{"formula": "RuBO3", "sg": "R-3c, no. 167", "case": "temperature: 300, mass of: Ru, mass: 69.7", "xc": "Boltzmann equation in the hybrid HSE06, with Ru's mass set to 69.7", "average fractional linewidth Γ/ω at T = 300 K from the HSE06 phonon BTE with a fictitious mass for one atomic species [%]": 0.44, "off-diagonal share of the phonon thermal conductivity at 300 K in an HSE06 BTE calculation with the mass of one atomic species changed [%]": 0.64, "relative contribution of four-phonon processes to the scattering of heat-carrying modes at 300 K, from the HSE06 Boltzmann transport equation with the atomic mass of one element modified [%]": 2.4, "MFP above which phonons carry half of the heat at 300 K (HSE06 Boltzmann transport, mass of one element altered) [nm]": 108.0}
{"formula": "T′-lanthanum cuprate", "case": "temperature: 300, mass of: La, mass: 75.0", "xc": "Boltzmann equation in the hybrid HSE06, with La's mass set to 75", "average fractional linewidth Γ/ω at T = 300 K from the HSE06 phonon BTE with a fictitious mass for one atomic species [%]": 2.40, "off-diagonal share of the phonon thermal conductivity at 300 K in an HSE06 BTE calculation with the mass of one atomic species changed [%]": 4.19, "relative contribution of four-phonon processes to the scattering of heat-carrying modes at 300 K, from the HSE06 Boltzmann transport equation with the atomic mass of one element modified [%]": 7.1, "MFP above which phonons carry half of the heat at 300 K (HSE06 Boltzmann transport, mass of one element altered) [nm]": 18.6}
{"formula": "CuPtO2", "sg": "Pmna", "case": "temperature: 300, mass of: Pt, mass: 106.4", "xc": "Boltzmann equation in the hybrid HSE06, with Pt's mass set to 106.4", "average fractional linewidth Γ/ω at T = 300 K from the HSE06 phonon BTE with a fictitious mass for one atomic species [%]": 0.52, "off-diagonal share of the phonon thermal conductivity at 300 K in an HSE06 BTE calculation with the mass of one atomic species changed [%]": 0.20, "relative contribution of four-phonon processes to the scattering of heat-carrying modes at 300 K, from the HSE06 Boltzmann transport equation with the atomic mass of one element modified [%]": 9.9, "MFP above which phonons carry half of the heat at 300 K (HSE06 Boltzmann transport, mass of one element altered) [nm]": 212.8}